bare (0001) face of ruthenium, reaction HfCp(NMe2)3 → Hf(C5H5)(NMe2)2* + NMe2* (HfCp(NMe2)3 = (cyclopentadienyl)tris(dimethylamido)hafnium) at a full inhibitor layer of 1,2,4-triazole (bound by triazole → C2H3N3*; 3.8 per nm²), less one molecule per cell,, 1.57 nm² supercell by r2SCAN+rVV10 (remark: an unconfirmed saddle) → reacting Hf–N bond distance at the saddle point 3.57 Å, reacting N–Ru bond distance at the saddle point 2.02 Å
a-Si3N4 with 4.3 NH2/nm² and 4.3 NH/nm², reaction N-H* + HfCl4 → N-HfCl3* + HCl at a full inhibitor layer of acetic acid (bound by AcOH + NH2* → C2H3O2* + NH3; 4.3 per nm²), less one molecule per cell,, 1.16 nm² supercell by r2SCAN+rVV10 (remark: one patch of a glass that a learned potential made; the slab has a lower form) → reacting Hf–N bond distance at the saddle point 2.07 Å, reacting N–H bond distance at the saddle point 1.95 Å, reacting Hf–Cl bond distance at the saddle point 2.93 Å, reacting H–Cl bond distance at the saddle point 1.32 Å
bare (111) face of copper, reaction HfCp(NMe2)3 → Hf(C5H5)(NMe2)2* + NMe2* (HfCp(NMe2)3 = (cyclopentadienyl)tris(dimethylamido)hafnium) at a full inhibitor layer of methanesulfonic acid (bound by MeSO3H → CH3SO3* + ½ H2; 5.4 per nm²), less one molecule per cell,, 1.48 nm² supercell by r2SCAN+rVV10 (remark: an unconfirmed saddle; the inhibitors move aside, over an unknown barrier; the reference layer relaxed to a lower form) → reacting Hf–N bond distance at the saddle point 3.21 Å, reacting Hf–Cu bond distance at the saddle point 3.38 Å, reacting N–Cu bond distance at the saddle point 2.56 Å